Task: estimate the TASK on r2SCAN geometries result for Pmc21 MgZnO₂ doped with 2.6×10^21 cm^-3 Ce on Zn sites (12.5% substitution) (ordered alloy, neutral dopants in a periodic supercell, undoped r2SCAN lattice parameters, without SOC) (remark: not checked against measurements; its carriers are neither clearly free nor bound).
Answer: magnetic moment per dopant 1.27 μB, magnetic moment on Ce 1.05 μB and magnetic moment on Ce's neighbors -0.06 μB

Q: What does rev-vdW-DF2 give for WBr adsorbed on Si-terminated tetragonal WSi2(112) precovered with 14.5 Si per nm² (1.24 nm² cell) (remark: the surface itself rearranges; the layer rearranges into a lower form than its reference; the search may have missed a lower arrangement of the layer)?
A: The shortest bond from adsorbate W to surface Si is 2.44 Å, the shortest bond from adsorbate W to surface W is 3.33 Å and the W-Br bond length within the adsorbate is 2.47 Å.

Task: estimate the RPBE//rev-vdW-DF2 result for atomic Si adsorbed on Si-terminated NbSi2(10-12) precovered with 13.7 Si per nm² (slab cell with a surface area of 1.53 nm²) (remark: the same calculation in rev-vdW-DF2 missed its lab check on clean surfaces; the surface itself rearranges; the layer has a lower arrangement that the search missed).
Answer: formation energy (against SiH4(g) and H2(g)) 0.14 eV and change in adsorption energy from the clean surface (positive if weaker) 0.28 eV

Q: What does binary-encounter-Bethe (BEB) theory on G0W0 levels//ωB97X-D3(BJ) give for gaseous SiMe2(OMe) (name: methoxodimethylsilicon) (remark: not checked against measurements)?
A: The electron-impact ionization rate coefficient (Maxwellian electrons, kT = 2 eV) is 5.4e-16 m³/s, the electron-impact ionization rate coefficient (Maxwellian electrons, kT = 3 eV) is 3.5e-15 m³/s, the electron-impact ionization rate coefficient (Maxwellian electrons, kT = 5 eV) is 2.1e-14 m³/s and the electron-impact ionization rate coefficient (Maxwellian electrons, kT = 10 eV) is 1e-13 m³/s.

Task: estimate the GGA-PBEsol result for randomly located oxygen interstitial defects (O_i) in CoSi (cobalt monosilicide) (P2₁3) (c = 3.1/100 per lattice site, FM starting guess).
Answer: mean size of an atom's magnetic moment 0.01 μB and largest size of an atom's magnetic moment 0.37 μB

Q: What does r2SCAN+rVV10//rev-vdW-DF2 give for the reaction Si2H6* → SiH3SiH2* + H* on Si-terminated IrSi(011) (axes b < a < c) precovered with 2.5 CH2CHCH2 per nm² (slab cell with a surface area of 1.57 nm²) (remark: the same calculation in rev-vdW-DF2 missed its lab check on clean surfaces' barriers; it may split as it lands; the saddle has no imaginary mode on a rigid slab; the saddle is mainly another motion than the bond's breaking)?
A: The activation barrier from the adsorbed reactant is 0.23 eV.

Q: What does RPBE + harmonic transition-state theory on rescaled r2SCAN geometries and vibrations give for S hopping between interstitial positions in AlSc (Pm3̄m) (p(H₂S) = p(H₂) = 1 bar, assuming a dilute solution and no compound formation) (remark: not checked against measurements; the whole cell distorts at a saddle, so it may depend much on the cell's size)?
A: The log10 of the permeability in atoms/(m s) (100 °C) is 6.1, the log10 of the permeability in atoms/(m s) (400 °C) is 12.3 and the log10 of the permeability in atoms/(m s) (800 °C) is 15.3.

Task: estimate the HSE result for interstitial In near the interface in model 2 of a-SiO₂ on a-InGaZnO₄ (3.7 Å from interface 2 in a-SiO₂, bonded to 4 O for q = +3 and to 1 O for q = +1) (remark: one site in one model).
Answer: net spin moment (charge state +3) 0.00 μB, length of the In atom's shortest bond, to O (charge state +3) 1.955 Å and intrinsic atomic orbital (IAO) charge of the In atom (charge state +3) 1.39 e

Q: What does r2SCAN+rVV10 give for a 6-layer stack of BN in Ab Bc Ab Bc Ca Bc stacking (atomic planes listed from the bottom, A/B/C for anions and a/b/c for cations)?
A: The spacing between the facing atomic planes of layers 1 and 2 (from the bottom) is 3.276 Å, the spacing between the facing atomic planes of layers 2 and 3 (from the bottom) is 3.260 Å, the spacing between the facing atomic planes of layers 3 and 4 (from the bottom) is 3.259 Å, the spacing between the facing atomic planes of layers 4 and 5 (from the bottom) is 3.262 Å and the spacing between the facing atomic planes of layers 5 and 6 (from the bottom) is 3.276 Å.

Q: What does r2SCAN-D4/SMD//B3LYP-D4 give for the aqueous oxidation of the Si-Si bond of SiH(NH2)2-SiH3 (a cluster model of silicon-rich nitride) by HO2⁻ (3 addl. explicit H2O, 1 M etchant, alt. path (not lowest found), stepwise oxidation) (remark: this method missed its lab check)?
A: The Gibbs energy barrier at 25 °C (largest rise from the reactants or any minimum reached first) is 23.4 kJ/mol.

Q: What does HSE give for the Hᵢ-Y_Zr associate in HfZrO₄ (hafnium zirconate) (Pc) (ordered alloy, lowest-energy configuration for each charge state) (remark: not checked against measurements)?
A: The relaxation volume (charge 0) is 7.6 Å³, the slope of the formation energy with tensile biaxial strain in the (001) plane (charge 0) is -127 meV/% and the slope of the formation energy with tensile strain under uniaxial stress along [100] (charge 0) is -37 meV/%.

Task: estimate the r²SCAN result for the F_O-Al_Ti associate in antiferrodistortive strontium titanium oxide (charge 0, on the O site with 2 Ti at 1.96 Å and 4 Sr at 2.76 Å, atom: Al with 5 O at 1.85 to 1.91 Å and 1 F at 1.95 Å, part of the defect).
Answer: Bader charge of Al (ground state) 2.52 e